Computed values

compound  symmetry  system  functional  remark  surface energy [J/m²]
zinc tungsten nitride (ZnWN2)  P63/mmc  (0001) facet  DFT (r2SCAN)  may be polar  1.86
monoclinic AlGaO3  C2/m  (1 0 0) facet  r2SCAN+rVV10  -  0.83
Hg11SrCs12Sb12Se36  Cm  (1 1 0) facet  DFT (r2SCAN)  perhaps lowered by a distortion  0.19
Ti4BN3  C2/m  (31-1) surface  DFT (r2SCAN)  -  1.53
Au2GeO3  P212121  (0 1 1) facet  DFT (r2SCAN)  -  0.41
copper nickel oxide (Cu2NiO4)  C2/c  (1 1 -1) facet  DFT (r2SCAN)  may be polar  1.07
Sc-Ag-Cd compound Sc4AgCd3  P4/mmm  (1 1 8) facet  DFT (r2SCAN)  -  1.32
Sm-Mg-In compound SmMgIn  P-62m  (30-31) facet  DFT (r2SCAN)  -  1.17
Sn3SbSe6  P21/m  (1 0 -2) facet  r2SCAN+rVV10  -  0.26
CdIn2Se2S2  F-43m  (100) surface  DFT (r2SCAN)  -  0.39
strontium gallium oxide (Sr3Ga2O6)  P1  (1 0 0) facet  r2SCAN+rVV10  -  1.21
sodium barium tantalum oxide (NaBa3TaO6)  R-3c  (10-11) facet  DFT (r2SCAN)  -  0.98
Ge3Se4  C2/m  (2 0 1) facet  r2SCAN+rVV10  -  0.29
strontium gallium oxide (SrGa4O7)  C2/c  (1 0 0) facet  DFT (r2SCAN)  perhaps lowered by a distortion  1.06
LaAuGe  P63mc  (20-23) surface  DFT (r2SCAN)  -  1.10
Ca-Ni-Al compound CaNi3Al2  P6/mmm  (30-31) facet, NSP calculation  r2SCAN+rVV10  -  1.85
thallium mercury selenide (TlHgSe)  P21/c  (1 0 0) facet  DFT (r2SCAN)  -  0.09
Sr-Ag-Ga compound Sr3Ag2Ga9  Immm  (0 1 0) facet  DFT (r2SCAN)  -  0.85
Ta-Nb compound Ta4Nb3  R-3m  (10-17) facet  DFT (r2SCAN)  -  2.41
PdSi15C16  Cm  (010) surface  DFT (r2SCAN)  -  2.47
Ho-Mg-Cd compound HoMgCd  P-62m  (30-31) facet  DFT (r2SCAN)  -  1.13
ScZr3Sb2  P4mm  (110) surface  DFT (r2SCAN)  -  1.39
trigonal dititanium carbide  R-3m  (0001) facet  DFT (r2SCAN)  -  1.97
nickel germanide (Ni7Ge4)  Imm2  (1 4 1) facet, NSP calculation  DFT (r2SCAN)  -  1.59
PdAl  P213  (110) surface  DFT (r2SCAN)  -  1.84
niobium selenide (NbSe5)  Cmcm  (0 4 1) facet  r2SCAN+D4  -  0.22
Mg3Si4O12  Cc  (0 0 1) facet  DFT (r2SCAN)  -  0.03
Ba3Pt8Tl  R3m  (10-11) surface  DFT (r2SCAN)  -  1.03
Cr2SiO4  Fddd  (001) surface  DFT (r2SCAN)  -  1.10
TaGe  P213  (221) surface  DFT (r2SCAN)  -  2.09
HfGe2F8  C2/m  (2 0 1) facet  r2SCAN+rVV10  -  0.16
Gd2GaSn  Amm2  (110) surface  DFT (r2SCAN)  -  1.02